gas-phase insertion WH2Cp2 + SiF2 → WH(SiHF2)Cp2
functional: ωB97X-D3(BJ)
ΔS‡ (298 K, 1 bar, singlet path, vs. separated reactants): -172.0 J/(mol K)
ZPE contribution to ΔH‡ relative to the separated reactants on the singlet surface: 1.5 kJ mol⁻¹